rhombohedral Y2ScAlN4 (space group R3m, no. 160), neutral missing scandium atom, pure-element reservoirs, 32-atom supercell / r2SCAN / E_form 9.91 eV
monoclinic Hf2Ti2NbN5 (space group Cm, no. 8), neutral missing titanium atom (site 2 of 2), pure-element reservoirs, 30-atom supercell / PBEsol / E_form 2.88 eV
trigonal PtSeTe (space group P3m1, no. 156), neutral selenium antisite on the tellurium site, pure-element reservoirs, 27-atom supercell / PBEsol / E_form 0.06 eV
TiWAlC (space group P-3m1), neutral W vacancy, 32-atom cell, from the pure elements / PBE (remark: doubtful: it includes the strain energy of another functional's geometry) / E_form 0.62 eV
cobalt aluminate spinel, neutral aluminum antisite on the cobalt site, pure-element reservoirs, 28-atom supercell / PBE (remark: doubtful: it includes the strain energy of another functional's geometry) / E_form -3.36 eV
rhombohedral SnSb2Te4 (space group R-3m, no. 166), neutral missing tin atom, pure-element reservoirs, 28-atom supercell / LDA (remark: doubtful: it includes the strain energy of another functional's geometry) / E_form 1.50 eV
orthorhombic ordered Sc0.75Al0.25N (space group Pmmm, no. 47), neutral aluminum antisite on the scandium site (site 2 of 2), +0.75% equibiaxial strain in (100) ∥ cubic {110}, supercell size: 32 atoms, pure elemental reservoirs / LAK (remark: doubtful: it includes the strain energy of another functional's geometry) / E_form 2.23 eV
trigonal GaAlNAs (space group P3m1, no. 156), neutral missing nitrogen atom, pure-element reservoirs, 36-atom supercell / PBE+D3(BJ) (remark: doubtful: it includes the strain energy of another functional's geometry) / E_form 1.40 eV
trigonal Hf2P2S (space group P-3m1, no. 164), neutral missing sulfur atom, pure-element reservoirs, 30-atom supercell / PBE / E_form 3.12 eV
PtSi4 (space group P4/nbm), neutral Si-on-Pt antisite, 40-atom cell, Si-rich / r2SCAN (remark: doubtful: it includes the strain energy of another functional's geometry) / E_form 3.42 eV
CuPt-ordered GaP0.5As0.5, neutral phosphorus antisite on the gallium site (next to 1 As and 3 P), pure-element reservoirs, 28-atom supercell / AM05 (remark: doubtful: it includes the strain energy of another functional's geometry) / E_form 2.55 eV
wurtzite MgTe (space group P63mc), neutral Mg vacancy, 36-atom cell, Te-rich / PBEsol / E_form 2.43 eV
tetragonal GeSi5 (space group I-4m2, no. 119), neutral germanium interstitial, Ge-rich environment, 30 atoms per supercell / LDA (remark: doubtful: it includes the strain energy of another functional's geometry) / E_form 3.16 eV
hexagonal TaWS2Se2 (space group P-6m2, no. 187), neutral lithium interstitial defect, pure-element reservoirs, 24-atom supercell / vdW-DF-C09 (remark: doubtful: it includes the strain energy of another functional's geometry) / E_form -1.61 eV
tetragonal SnPbSi2Ge4 (space group I-4, no. 82), neutral silicon interstitial, pure-element reservoirs, 32-atom supercell / MACE-MPA-0 (machine-learned potential) / E_form 1.84 eV
Ti2Pt2GeSi (space group R3m), neutral Ge-on-Ti antisite (site 1 of 2), 24-atom cell, from the pure elements / LDA (remark: doubtful: it includes the strain energy of another functional's geometry) / E_form 2.37 eV
rhombohedral ordered In0.5Al0.5N (space group R-3m, no. 166), neutral missing indium atom, -0.5% biaxial epitaxial strain on (0001) (ordered-phase indexing), 28-atom simulation cell, elemental phases as reference / PBEsol (remark: doubtful) / E_form 3.27 eV
AlN (aluminum nitride), neutral missing nitrogen atom, N-rich environment, 36 atoms per supercell / LDA (remark: doubtful: it includes the strain energy of another functional's geometry) / E_form 6.81 eV
WMoSi4 (space group C2/m), neutral Mo vacancy, 36-atom cell, from the pure elements / PET-OMAD-S (machine-learned potential) / E_form 3.90 eV
trigonal LiInTe2 (lithium indium telluride) (space group P3m1, no. 156), neutral missing indium atom, pure-element reservoirs, 36-atom supercell / PBE / E_form 1.84 eV
SnSiC2 (space group P3m1), neutral C vacancy (site 1 of 6), 36-atom cell, from the pure elements / PET-OMat-S+D3(BJ) (machine-learned potential) / E_form 0.58 eV
orthorhombic NaFeF3 (sodium iron trifluoride) (space group Cmcm, no. 63), neutral lithium interstitial defect, pure-element reservoirs, 30-atom supercell / r2SCAN+rVV10 (remark: doubtful: the cell isn't fully relaxed) / E_form 0.35 eV
monoclinic HfZrTa2O8 (space group Pm, no. 6), neutral missing tantalum atom (site 1 of 2), pure-element reservoirs, 24-atom supercell / PBEsol / E_form 2.57 eV
ZnSiPAs (space group R3m), neutral As-on-P antisite, 28-atom cell, from the pure elements / PET-OMat-S (machine-learned potential) / E_form 0.39 eV
orthorhombic ordered GaAs0.25Sb0.75 (space group Amm2, no. 38), neutral missing arsenic atom, pure-element reservoirs, 32-atom supercell / PBE / E_form 2.77 eV
trigonal Bi3Te2Se (space group P3m1, no. 156), neutral missing selenium atom (site 2 of 2), pure-element reservoirs, 36-atom supercell / PET-OMAD-S+D3(BJ) (machine-learned potential) / E_form 1.69 eV
In2SeS (space group P1), neutral S vacancy (site 1 of 4), 32-atom cell, from the pure elements / PBE+D3(BJ) / E_form 2.48 eV
hexagonal MoNbS4 (space group P-6m2, no. 187), neutral molybdenum interstitial, pure-element reservoirs, 24-atom supercell / r2SCAN (remark: doubtful: it includes the strain energy of another functional's geometry) / E_form -0.15 eV
rhombohedral ordered Ti0.5Zr0.5N (space group R-3m, no. 166), neutral missing titanium atom, pure-element reservoirs, 28-atom supercell / MACE-MPA-0 (machine-learned potential) / E_form 3.29 eV
SnSi3 (space group R3), neutral Sn vacancy (site 3 of 3), 24-atom cell, Si-rich / WC (remark: doubtful: it includes the strain energy of another functional's geometry) / E_form 3.15 eV
rock-salt lead telluride (space group Fm-3m, no. 225), neutral lithium interstitial defect, Pb-rich environment, 32 atoms per supercell / LDA (remark: doubtful: it includes the strain energy of another functional's geometry) / E_form -0.37 eV
2H-gallium(II) sulfide, neutral sulfur antisite on the gallium site, S-rich environment, 32 atoms per supercell / LDA (remark: doubtful: it includes the strain energy of another functional's geometry) / E_form 0.67 eV